Calculated properties

crystal, system, theory, remark, result
"indium zinc oxide (amorphous, 1 In per 3 Zn)", "Zn atom (bonded to 4 O; 3.43 Å from the defect) at an O vacancy with one H 3.4 Å away (charge -1; as H on metal; the missing O was bonded to 3 In and 1 Zn; the metals nearest to the vacant site are In at 1.7 Å, Zn at 2.0 Å, Zn at 2.2 Å, Zn at 2.7 Å and Zn at 3.0 Å)", LAK on r2SCAN geometries, "such values missed their lab check; a learned potential made the glass; it may ionize in a larger cell; metals trap two of the electrons, and in HSE06 such forms are almost never as stable as charge +1", quadrupole coupling C_Q of ⁶⁷Zn -8.7 MHz
"gallium zinc oxide (amorphous, 1 Ga per 2 Zn)", "Zn atom (bonded to 4 O; to 5 O without the defect; 2.96 Å from the defect) at interstitial H (charge -1; as H on metal; nearest metals Zn at 1.7 Å, Ga at 1.7 Å, Zn at 2.7 Å, Zn at 3.0 Å and Zn at 3.1 Å)", HSE06 on r2SCAN geometries, "such values missed their lab check; a learned potential made the glass; usually not the lowest form at this charge; the sign means little, as η is near 1", quadrupole coupling C_Q of ⁶⁷Zn -8.5 MHz
non-crystalline In–Ga–Zn oxide with [In]:[Ga]:[Zn] = 1:1:2, "Zn atom (bonded to 4 O; 3.55 Å from the defect) at an O vacancy with one H 4.3 Å away (charge -1; as H on metal; the missing O was bonded to 2 In and 2 Zn; the metals nearest to the vacant site are In at 1.7 Å, Zn at 1.9 Å, Zn at 2.0 Å, Zn at 2.6 Å and Zn at 3.3 Å)", DFT (r2SCAN), "such values missed their lab check; a learned potential made the glass; it may ionize in a larger cell; metals trap two of the electrons, and in HSE06 such forms are almost never as stable as charge +1; includes a lasting rearrangement of the glass", quadrupole coupling C_Q of ⁶⁷Zn 12.5 MHz; field-gradient asymmetry η 0.46
amorphous InGaZnO4 (a-InGaZnO4), "Zn atom (with a share of the trapped electrons; neighbours O at 1.97 and 2.03 Å; nearest metal Zn at 2.47 Å; 1.23 Å from the defect) at an O vacancy with one H 2.7 Å away (charge -1; as H on metal; the missing O was bonded to 1 In and 2 Zn; the metals nearest to the vacant site are Zn at 1.2 Å, Zn at 1.8 Å, In at 2.3 Å, Ga at 2.9 Å and Ga at 2.9 Å)", DFT (r2SCAN), "such values missed their lab check; a learned potential made the glass; metals trap two of the electrons, and in HSE06 such forms are almost never as stable as charge +1", quadrupole coupling C_Q of ⁶⁷Zn 40.7 MHz; field-gradient asymmetry η 0.14
"indium zinc oxide (amorphous, 1 In per 2 Zn)", "Zn atom (with a share of the trapped electrons; neighbours O at 1.97, 2.03 and 2.06 Å; nearest metal In at 2.64 Å; 1.96 Å from the defect) at an O vacancy with one H 4.2 Å away (charge -1; as H on metal; the missing O was bonded to 2 In and 2 Zn; the metals nearest to the vacant site are In at 1.6 Å, Zn at 2.0 Å, Zn at 2.5 Å, In at 3.1 Å and Zn at 3.3 Å)", HSE06 on r2SCAN geometries, "such values missed their lab check; a learned potential made the glass; it may ionize in a larger cell; metals trap two of the electrons, and in HSE06 such forms are almost never as stable as charge +1", quadrupole coupling C_Q of ⁶⁷Zn -14.7 MHz; field-gradient asymmetry η 0.66
amorphous In-Ga-Zn oxide (In:Ga:Zn = 1:3:6), "Zn atom (with a share of the trapped electrons; neighbours O at 1.97, 2.03 and 2.12 Å; nearest metal Zn at 2.53 Å; 1.76 Å from the defect) at an O vacancy holding one H (charge -1; as H on metal; the missing O was bonded to 1 In, 1 Ga and 2 Zn; nearest metals Zn at 1.6 Å, Zn at 1.8 Å, Ga at 2.2 Å, In at 2.3 Å and Zn at 2.6 Å)", DFT (r2SCAN), "such values missed their lab check; a learned potential made the glass; it may ionize in a larger cell; metals trap two of the electrons, and in HSE06 such forms are almost never as stable as charge +1; the sign means little, as η is near 1", quadrupole coupling C_Q of ⁶⁷Zn 20.1 MHz; field-gradient asymmetry η 0.96
amorphous Ga-Zn oxide (Ga:Zn = 5:1), "Zn atom (bonded to 4 O; to 6 O without the defect; 2.69 Å from the defect) at an O vacancy (charge 0; the missing O was bonded to 3 Ga and 1 Zn; nearest metals Ga at 1.6 Å, Ga at 1.8 Å, Ga at 2.1 Å, Zn at 2.7 Å and Ga at 3.5 Å)", LAK on r2SCAN geometries, such values missed their lab check; a learned potential made the glass, quadrupole coupling C_Q of ⁶⁷Zn -19.0 MHz
"indium zinc oxide (amorphous, 2 In per 1 Zn)", "Zn atom (bonded to 4 O; 2.51 Å from the defect) at two interstitial H from a split H2 (charge 0; as one H on metal and a hydroxyl; the metals nearest to either H are Zn at 1.8 Å, In at 2.0 Å, Zn at 2.5 Å, In at 2.6 Å and In at 2.6 Å)", HSE06 on r2SCAN geometries, such values missed their lab check; a learned potential made the glass, quadrupole coupling C_Q of ⁶⁷Zn 29.7 MHz
"gallium zinc oxide (amorphous, 2 Ga per 1 Zn)", "Zn atom (bonded to 5 O; 2.87 Å from the defect) at interstitial H (charge -1; as a hydroxyl; nearest metals Zn at 2.3 Å, Ga at 2.4 Å, Ga at 2.5 Å, Ga at 2.7 Å and Ga at 2.8 Å)", HSE06 on r2SCAN geometries, such values missed their lab check; a learned potential made the glass; metals trap two of the electrons; includes a lasting rearrangement of the glass, quadrupole coupling C_Q of ⁶⁷Zn 13.3 MHz
amorphous In-Ga-Zn oxide (In:Ga:Zn = 4:1:1), "Zn atom (bonded to 3 O at 1.88 to 1.98 Å), defect-free, quenched sample 7", LAK on r2SCAN geometries, such values missed their lab check; a learned potential made the glass, quadrupole coupling C_Q of ⁶⁷Zn 46.9 MHz
non-crystalline In–Ga–Zn oxide with [In]:[Ga]:[Zn] = 1:4:1, "Zn atom (bonded to 4 O; to 5 O without the defect; 2.50 Å from the defect) at an O vacancy (charge 0; the missing O was bonded to 1 In, 1 Ga and 1 Zn; nearest metals Ga at 1.5 Å, In at 1.8 Å, Zn at 2.5 Å, Ga at 3.3 Å and Ga at 3.5 Å)", LAK on r2SCAN geometries, "such values missed their lab check; a learned potential made the glass; the sign means little, as η is near 1", quadrupole coupling C_Q of ⁶⁷Zn 28.1 MHz
amorphous In-Ga-Zn oxide (In:Ga:Zn = 1:1:4), "Zn atom (bonded to 4 O; 3.38 Å from the defect) at an O vacancy with one H 3.4 Å away (charge -1; as H on metal; the missing O was bonded to 1 Ga and 2 Zn; the metals nearest to the vacant site are Zn at 1.6 Å, Zn at 1.7 Å, Zn at 2.1 Å, Zn at 2.2 Å and Zn at 3.3 Å)", DFT (r2SCAN), "such values missed their lab check; a learned potential made the glass; it may ionize in a larger cell; metals trap two of the electrons, and in HSE06 such forms are almost never as stable as charge +1; includes a lasting rearrangement of the glass", quadrupole coupling C_Q of ⁶⁷Zn 18.2 MHz; field-gradient asymmetry η 0.70
"gallium zinc oxide (amorphous, 1 Ga per 1 Zn)", "Zn atom (bonded to 4 O at 1.93 to 2.06 Å), quenched sample no. 6, free of defects", LAK on r2SCAN geometries, such values missed their lab check; a learned potential made the glass, quadrupole coupling C_Q of ⁶⁷Zn -17.9 MHz
"indium zinc oxide (amorphous, 5 In per 1 Zn)", "Zn atom (bonded to 4 O; 3.44 Å from the defect) at interstitial H (charge -1; as H on metal; nearest metals In at 1.9 Å, In at 2.0 Å, In at 2.9 Å, Zn at 3.1 Å and Zn at 3.4 Å)", LAK on r2SCAN geometries, such values missed their lab check; a learned potential made the glass; usually not the lowest form at this charge, quadrupole coupling C_Q of ⁶⁷Zn -21.5 MHz
non-crystalline In–Ga–Zn oxide with [In]:[Ga]:[Zn] = 5:1:3, "Zn atom (bonded to 4 O; to 5 O without the defect; 3.64 Å from the defect) at an O vacancy (charge +2; the missing O was bonded to 1 In, 1 Ga and 1 Zn; nearest metals Ga at 1.8 Å, Zn at 2.1 Å, In at 2.4 Å, Zn at 3.3 Å and In at 3.4 Å)", DFT (r2SCAN), such values missed their lab check; a learned potential made the glass, quadrupole coupling C_Q of ⁶⁷Zn 25.4 MHz; field-gradient asymmetry η 0.08
non-crystalline In–Ga–Zn oxide with [In]:[Ga]:[Zn] = 2:1:3, "Zn atom (neighbours O at 1.97, 1.99 and 2.06 Å; H at 1.63 Å; nearest metal Zn at 2.81 Å; 1.63 Å from the defect) at interstitial H (charge -1; as H on metal; nearest metals Zn at 1.6 Å, Zn at 1.7 Å, Zn at 2.8 Å, Zn at 2.8 Å and Ga at 3.0 Å)", DFT (r2SCAN), such values missed their lab check; a learned potential made the glass; usually not the lowest form at this charge, quadrupole coupling C_Q of ⁶⁷Zn 14.7 MHz; field-gradient asymmetry η 0.06
"indium zinc oxide (amorphous, 1 In per 5 Zn)", "Zn atom (bonded to 4 O at 1.92 to 2.04 Å), quenched sample no. 4, free of defects", LAK on r2SCAN geometries, such values missed their lab check; a learned potential made the glass, quadrupole coupling C_Q of ⁶⁷Zn 23.4 MHz
non-crystalline In–Ga–Zn oxide with [In]:[Ga]:[Zn] = 2:1:1, "Zn atom (bonded to 4 O at 1.90 to 2.07 Å), quenched sample no. 8, free of defects", r2SCAN with semicore states, such values missed their lab check; a learned potential made the glass, quadrupole coupling C_Q of ⁶⁷Zn 21.1 MHz
"gallium zinc oxide (amorphous, 1 Ga per 5 Zn)", "Zn atom (bonded to 4 O; 3.56 Å from the defect) at an O vacancy with one H 2.4 Å away (charge -1; as H on metal; the missing O was bonded to 4 Zn; the metals nearest to the vacant site are Zn at 1.6 Å, Zn at 1.6 Å, Zn at 1.8 Å, Zn at 2.3 Å and Zn at 3.2 Å)", DFT (r2SCAN), "such values missed their lab check; a learned potential made the glass; the structure isn't a minimum in HSE06; it may ionize in a larger cell; metals trap two of the electrons, and in HSE06 such forms are almost never as stable as charge +1", quadrupole coupling C_Q of ⁶⁷Zn 27.7 MHz; field-gradient asymmetry η 0.15
non-crystalline In–Ga–Zn oxide with [In]:[Ga]:[Zn] = 2:3:1, "Zn atom (bonded to 4 O; 1.46 Å from the defect) at an O vacancy with one H 3.9 Å away (charge -1; as H on metal; the missing O was bonded to 1 In, 2 Ga and 1 Zn; the metals nearest to the vacant site are Zn at 1.5 Å, Ga at 1.8 Å, Ga at 2.1 Å, Zn at 2.6 Å and In at 3.6 Å)", LAK on r2SCAN geometries, "such values missed their lab check; a learned potential made the glass; metals trap two of the electrons, and in HSE06 such forms are almost never as stable as charge +1", quadrupole coupling C_Q of ⁶⁷Zn 6.9 MHz
non-crystalline In–Ga–Zn oxide with [In]:[Ga]:[Zn] = 3:1:1, "Zn atom (bonded to 4 O; 2.76 Å from the defect) at interstitial H (charge -1; as a hydroxyl; nearest metals Ga at 2.5 Å, In at 2.6 Å, In at 2.7 Å, Zn at 2.8 Å and In at 2.8 Å)", HSE06 on r2SCAN geometries, "such values missed their lab check; a learned potential made the glass; it may ionize in a larger cell; metals trap two of the electrons, and in HSE06 such forms are almost never as stable as charge +1", quadrupole coupling C_Q of ⁶⁷Zn -20.8 MHz
amorphous In-Ga-Zn oxide (In:Ga:Zn = 2:1:2), "Zn atom (bonded to 4 O at 1.94 to 2.05 Å) (the lower in coupling of 2 such), defect-free, quenched sample 5", LAK on r2SCAN geometries, such values missed their lab check; a learned potential made the glass, quadrupole coupling C_Q of ⁶⁷Zn 13.7 MHz
non-crystalline In–Ga–Zn oxide with [In]:[Ga]:[Zn] = 3:2:1, "Zn atom (neighbours O at 1.94, 1.97, 2.02 and 2.08 Å; nearest metal In at 3.00 Å; 2.35 Å from the defect) at an O vacancy (charge +2; the missing O was bonded to 1 Ga and 3 Zn; nearest metals Zn at 2.4 Å, Zn at 2.5 Å, Zn at 2.6 Å, Ga at 2.7 Å and In at 3.1 Å)", HSE06 on r2SCAN geometries, such values missed their lab check; a learned potential made the glass, quadrupole coupling C_Q of ⁶⁷Zn 46.4 MHz; field-gradient asymmetry η 0.19
amorphous In-Zn oxide (In:Zn = 1:1), "Zn atom (bonded to 5 O at 1.94 to 2.22 Å), defect-free, quenched sample 7", r2SCAN with semicore states, "such values missed their lab check; a learned potential made the glass; the sign means little, as η is near 1", quadrupole coupling C_Q of ⁶⁷Zn 30.7 MHz